1. glassy In₂O₃, O atom (bonded to 4 In; 3.17 Å from the defect) at an O vacancy holding two H (charge +2; as one H on metal and a hydroxyl; the missing O was bonded to 4 In; nearest metals In at 2.0 Å, In at 2.1 Å, In at 2.7 Å, In at 2.8 Å and In at 3.8 Å): HSE06 on r2SCAN geometries (remark: such values missed their lab check; a learned potential made the glass) C_Q(¹⁷O) 1.89 MHz
2. non-crystalline In–Ga–Zn oxide with [In]:[Ga]:[Zn] = 3:2:1, In atom (with a share of the trapped electrons; neighbours O at 2.11, 2.14, 2.28 and 2.57 Å; nearest metal In at 2.87 Å; 2.08 Å from the defect) at an O vacancy (charge 0; the missing O was bonded to 2 In and 2 Ga; nearest metals In at 2.1 Å, In at 2.1 Å, Ga at 2.1 Å, Ga at 2.4 Å and In at 3.5 Å): r²SCAN (remark: a learned potential made the glass) excess s-electron population in the atomic sphere over that of the same atom in the absence of the defect 0.11
3. bcc W, pair made of a Si substitutional and a vacancy, minimum-energy geometry along the jump path: RPBE (remark: the same calculation in PBEsol missed its lab check) defect relaxation volume -8.4 Å^3
4. anatase cell of 8 TiO₂ units with 1 Sr and 2 Ta occupying Ti positions, minimum-energy configuration among those examined, symmetry P1, at zero applied stress: r2SCAN+rVV10 (remark: not checked against measurements) effective coordination number of Ta 5.9, largest deviation of Ta from its ideal lattice site 0.24 Å, avg. bond distance for Sr 2.406 Å, minimum Sr bond distance d_min 2.310 Å, effective coordination number of Sr 5.7, largest deviation of Sr from its ideal lattice site 0.20 Å
5. clean surface of InGaZnO₄ in the amorphous phase, surface Ga atom (bonded to 3 O, and to Cl of the adsorbate; 1.9 Å below the adsorbate-free surface's top heavy atom) beside reacted BCl3 (split into BCl2 (on O and Zn) and Cl (on Ga)), coverage 0.86 × 10¹⁴ cm⁻²: PBEsol ΔSCF on r2SCAN+rVV10 geometries (remark: its lab check passed, but had no case like this; one small patch, and a learned potential made the glass; its calibration, in a metal, may not carry over; other products may be lower) gallium 2p3/2 ionisation energy referred to the adsorbate-free surface's vacuum level after calibration against a single measured line 1123.07 eV
6. m-O₂Zr, Ca replacing Zr, charge -2, atom: O with 2 Zr at 1.97 to 2.06 Å and 1 Ca at 2.22 Å, 2.2 Å from the defect: r²SCAN net Bader charge on O in the ground state -1.28 e, Bader charge difference Δq of O (defective minus pristine crystal) 0.02 e
7. wurtzite OZn [P6₃mc], Ir replacing Zn, charge +3, atom: Zn with 3 O at 1.90 Å, 5.3 Å from the defect: HSE06 ΔSCF on r2SCAN geometries (remark: such values missed their lab check, which had only other elements) Zn 2p BE shift vs. pristine crystal 1.72 eV
8. dissociative electron ionisation of an isolated ZrCl₂(NH₂)₂ molecule giving neutral ZrCl(NH₂)₂, Cl⁺ and 2 outgoing electrons: r2SCAN-D4//ωB97X-D3(BJ) (remark: not checked against measurements) thermodynamic threshold (T = 0 K) 18.12 eV
9. a (110) superlattice of rock-salt SrO and BaO, 1 and 1 cation planes in turn, stress-free, space group P4mm, pseudocubic axes a ≤ b: GGA-PBEsol (remark: not checked against measurements; functionals disagree on how polar it is) avg. Sr polar shift ∥ a 0.000 Å, mean polar off-centring of strontium along the b axis 0.000 Å, average polar displacement of Sr along c 0.147 Å
10. self-trapped holes (a peroxide at charge +2) in amorphous In-Zn oxide (In:Zn = 1:3), on atoms within a few Å of an O site at the top of the valence band, originally bonded to Zn at 1.96 Å, Zn at 2.03 Å, In at 2.17 Å, In at 2.18 Å, Fermi level at the conduction band minimum, against the perfect film: r²SCAN (remark: a learned potential made the glass; not checked against measurements, and a related check on crystals missed; one site in one model; the holes would rather be in the valence band) charged-state formation energy (q = +2) 2.09 eV
11. Pd₃Ti₂ [Cmcm], structure relaxed with r2SCAN, axes chosen so that a > b > c: PBEsol + Boltzmann transport with a constant relaxation time (remark: the same calculation in r2SCAN missed its lab check on Hall coefficients for a constant mean free path; the mean Hall coefficient's sign depends on the scattering that is assumed) ordinary Hall coefficient for B ∥ a and ωcτ ≪ 1 at 295 K (RH < 0 for electrons) 1.41 ×10⁻¹⁰ m³/C, weak-field ordinary Hall coefficient at 295 K with the magnetic field along the b axis -1.94 ×10⁻¹⁰ m³/C, low-field ordinary RH (295 K, H ∥ c) -5.10 ×10⁻¹⁰ m³/C, ordinary ⟨RH⟩ (295 K, B → 0, orientation average) -1.88 ×10⁻¹⁰ m³/C
12. NiSi [Pnma], freestanding nanowire (growth direction [010], diameter 1.65 nm), 60 atoms per unit cell, composition Ni₃₀Si₃₀: RPBE on rescaled r2SCAN geometries (remark: not checked against measurements; partly reconstructed from the ideal cut) energy per atom relative to the bulk crystal at 0 K 0.330 eV/atom, effective surface energy γ_eff at 0 K (excess energy per nominal area) 1.78 J m-2
13. the reaction CH3* → CH2* + H* on Al/Sc-terminated Al3Sc(111): r2SCAN+rVV10//rev-vdW-DF2 (remark: the same calculation in rev-vdW-DF2 missed its lab check) transition-state energy relative to the adsorbed reactant 1.02 eV
14. CH₃NH₂ on Mo(321): rev-vdW-DF2 minimum bond length from adsorbed-species nitrogen to surface molybdenum 2.28 Å, adsorbate C–H bond length 1.10 Å, adsorbate C–N bond length 1.49 Å, adsorbate N–H bond length 1.03 Å
15. HfSiV [P4/nmm], r2SCAN-relaxed structure: r2SCAN + Boltzmann transport with a constant mean free path (remark: this method missed its lab check; so anisotropic that a polycrystal's value can lie far from the mean) ordinary Hall coefficient for B ∥ a and ωcτ ≪ 1 at 295 K (RH < 0 for electrons) 1.85 ×10⁻¹⁰ m³/C, low-field ordinary RH (295 K, H ∥ c) 0.789 ×10⁻¹⁰ m³/C, ordinary ⟨RH⟩ (295 K, B → 0, orientation average) 1.50 ×10⁻¹⁰ m³/C
16. Hf₀.₅Zr₀.₅O₂ in the polar orthorhombic Pca2_1 structure with Gd replacing 6.25% and Sc replacing 6.25% of the cations, charge-balanced by vacancies on 3.12% of the O sites, fully relaxed (zero stress), one Hf₁₄Zr₁₄Gd₂Sc₂O₆₂ SQS realization, single ferroelectric domain, Voigt axes 1 ∥ long lattice vector and 3 ∥ P counted from fluorite: r²SCAN (remark: not checked against measurements; the polar phase is strongly distorted) e31 piezoelectric coefficient 0.38 C/m2, e32 piezoelectric coefficient -0.53 C/m2, e15 piezoelectric coefficient 0.24 C/m2, e24 piezoelectric coefficient 0.92 C/m2